Calculated properties

Crystal  Symmetry  Method  Remark  Formation energy [eV atom⁻¹]  lab value
C8 Si7 Sn1  P3m1  PW91  doubtful: it includes the strain energy of another functional's geometry  -0.07  -
O8 Pb1 Si3  Cmmm  PBE  -  -1.96  -
Cd1 Ge4 S5  I4/mmm  PET-OMat-S (machine-learned potential)  -  -0.27  -
Sr2ZrSnO6  Amm2  PBEsol  -  -2.81  -
Ga1 S1  P63/mmc  LDA  -  -0.52  Ga1 S1 (hexagonal, P63/mmc): formation enthalpy = -209.2 kJ/mol (298 K)
C2 K2 Pt1  P-3m1  r2SCAN+rVV10  -  -0.18  -
Gd1 P1 Pd3  P4/nmm  PBE+U  -  -0.88  -
Mo1 Nb1 S8 W2  P3m1  LDA  doubtful: it includes the strain energy of another functional's geometry  -1.07  -
Al1 Cu1 Ti1  I4mm  r2SCAN  doubtful: it includes the strain energy of another functional's geometry  -0.31  -
Ca2MnCuO6  P4/mmm  PBE  doubtful: it includes the strain energy of another functional's geometry  -1.82  -
O8 Ti3 V1  P63mc  LDA  doubtful: it includes the strain energy of another functional's geometry  -3.20  -
Bi2 Ga1 In1 S6  P-6m2  PBEsol  -  -0.39  -
Cd3 Hg1 Se5 Zn1  Cm  PBEsol  -  -0.51  -
C1 Ta1 Zr1  R3m  SevenNet-0 (machine-learned potential)  -  -0.64  -
Co5 Cu3 Fe2  P3m1  PBEsol  -  0.07  -
Ge4 Se1 Sn1 Te4  Cm  PBEsol  -  -0.15  -
Cl4 Cr1 Fe1  Cm  vdW-DF2  -  -1.27  -
moissanite-6H (SiC)  -  PBE  doubtful: it includes the strain energy of another functional's geometry  -0.25  formation enthalpy = -65.2 kJ/mol (6H, 298 K)
TiTaRu2  P4/mmm  MACE-MPA-0 (machine-learned potential)  -  -0.56  -
Ba1 Cu1 P1  P63/mmc  LDA  -  -0.77  -
Ga1 In1 Se3  C2/m  WC  doubtful: it includes the strain energy of another functional's geometry  -0.42  -
Co3Ni3Cd2N2  Pmmm  PET-OMat-S (machine-learned potential)  -  -0.04  -
In2 Ni3 Pd1  I4mm  PBEsol  -  -0.13  -
In1 Pb1 Te2  P4/mmm  AM05  -  -0.30  -
Hf2Nb3C5  R-3m  r2SCAN  -  -0.92  -
Lu2ScAlO6  R3  MACE-MPA-0 (machine-learned potential)  -  -3.54  -
InSb3SeTe5  Pm  vdW-DF-C09  -  -0.20  -
Cu1 O6 Zn5  Cm  BLYP  doubtful  -1.40  -
Hf1 Nb1 O8 Ti1 V1  Pmmm  r2SCAN  doubtful: it includes the strain energy of another functional's geometry  -3.12  -
Ga1 Ge2 Sc1 Te5  P3m1  PBE  doubtful: it includes the strain energy of another functional's geometry  -0.41  -
V2CGe MAX phase  -  rSCAN  -  -0.57  -
Lu1 O3 Y1  P-3m1  RPBE  doubtful: it includes the strain energy of another functional's geometry  -3.36  -